DFT results

gas-phase dissociative attachment (e + (SiH3)2O → SiH3O + SiH3⁻) was studied in CCSD(T)//ωB97X-D3(BJ) (remark: not checked against measurements), where its thermodynamic threshold (T = 0 K) equals 4.16 eV.